lithium magnesium bromide (Li₂MgBr₄) (space group Cmmm), uniaxial strain ∥ [010]: +1.6%
functional: r2SCAN
V/N: 24 Å³ per atom

LaPdSn₂ intermetallic (space group Cmcm)
functional: PBEsol
V/N: 25 Å³ per atom

Hg3ZnS2Te2 (space group P3m1), -1.2% biaxial strain in the (0001) plane
functional: SevenNet-l3i5+D3(BJ) (machine-learned potential)
V/N: 28 Å³ per atom

zirconium cobalt nickel germanide (Zr₂CoNi₃Ge₃) (space group Amm2)
functional: r2SCAN
V/N: 14 Å³ per atom

MnNi₇ intermetallic (space group Fm-3m), pressure: 8 GPa
functional: MACE-MPA-0 (machine-learned potential)
V/N: 11 Å³ per atom

ZrPtAl intermetallic (space group P-62m), uniaxial strain ∥ [1-100]: -3%
functional: PBEsol
V/N: 17 Å³ per atom

BaSr₂Zn₄ intermetallic (space group Immm)
functional: HSE06
V/N: 31 Å³ per atom

indium bismuth sulfide (InBiS₂) (space group C2/c)
functional: PBEsol
V/N: 25 Å³ per atom